- gaseous Sn(allyl)2⁺, doublet, rearranged, cation of: bis(allyl)tin: ωB97X-D3(BJ) shortest Sn-C distance 2.314 Å
- gaseous SnMe3(CH2Ph), name: (benzyl)trimethyltin: ωB97X-D3(BJ) shortest Sn-C distance (center to ligand) 2.132 Å, longest Sn-C distance (center to ligand) 2.155 Å, smallest C-Sn-C angle 108 degrees, largest C-Sn-C angle 111 degrees
- gaseous SnMe3Br⁺, doublet, cation of: bromotrimethyltin: ωB97X-D3(BJ) shortest Sn-C distance (center to ligand) 2.098 Å, longest Sn-C distance (center to ligand) 2.487 Å, Sn-Br distance 2.408 Å, smallest Br-Sn-C angle 94 degrees, largest Br-Sn-C angle 113 degrees, smallest C-Sn-C angle 98 degrees
- gaseous SnMe3F⁺, doublet, cation of: fluorotrimethyltin: ωB97X-D3(BJ) shortest Sn-C distance (center to ligand) 2.092 Å, longest Sn-C distance (center to ligand) 2.481 Å, Sn-F distance 1.898 Å, smallest C-Sn-C angle 99 degrees, largest C-Sn-C angle 138 degrees, smallest C-Sn-F angle 90 degrees
- gaseous SnMe3(OSiMe3)⁻, doublet, anion of: trimethyl(trimethylsiloxo)tin: ωB97X-D3(BJ) (remark: the ion is at best metastable) shortest Sn-C distance (center to ligand) 2.170 Å, longest Sn-C distance (center to ligand) 2.276 Å, Sn-O distance 2.203 Å, smallest C-Sn-C angle 97 degrees, largest C-Sn-C angle 103 degrees, smallest C-Sn-O angle 90 degrees
- gaseous SnCp2, name: bis(cyclopentadienyl)tin: ωB97X-D3(BJ) shortest Sn-C distance (center to ligand) 2.487 Å, longest Sn-C distance (center to ligand) 2.899 Å, Cp-Sn-Cp angle 143 degrees
- gaseous SnEt3Cl⁻, doublet, anion of: chlorotriethyltin: ωB97X-D3(BJ) shortest Sn-C distance (center to ligand) 2.177 Å, longest Sn-C distance (center to ligand) 2.260 Å, Sn-Cl distance 2.715 Å, smallest C-Sn-C angle 99 degrees, largest C-Sn-C angle 104 degrees, smallest C-Sn-Cl angle 90 degrees
- gaseous SnMe3(CF3)⁺, doublet, cation of: trimethyl(trifluoromethyl)tin: ωB97X-D3(BJ) shortest Sn-C distance (center to ligand) 2.101 Å, longest Sn-C distance (center to ligand) 2.725 Å, smallest C-Sn-C angle 93 degrees, largest C-Sn-C angle 120 degrees
- gaseous SnMe3Et⁺, doublet, cation of: ethyltrimethyltin: ωB97X-D3(BJ) shortest Sn-C distance (center to ligand) 2.106 Å, longest Sn-C distance (center to ligand) 2.491 Å, smallest C-Sn-C angle 97 degrees, largest C-Sn-C angle 119 degrees
- gaseous SnMe2(NH2)⁻, singlet, anion of: amidodimethyltin: ωB97X-D3(BJ) shortest Sn-C distance (center to ligand) 2.221 Å, longest Sn-C distance (center to ligand) 2.238 Å, Sn-N distance 2.141 Å, C-Sn-C angle 92 degrees, smallest C-Sn-N angle 93 degrees, largest C-Sn-N angle 96 degrees
- gaseous SnMe3(OSiH3)⁺, doublet, cation of: trimethyl(siloxo)tin: ωB97X-D3(BJ) shortest Sn-C distance (center to ligand) 2.098 Å, longest Sn-C distance (center to ligand) 2.484 Å, Sn-O distance 1.912 Å, smallest C-Sn-C angle 99 degrees, largest C-Sn-C angle 133 degrees, smallest C-Sn-O angle 92 degrees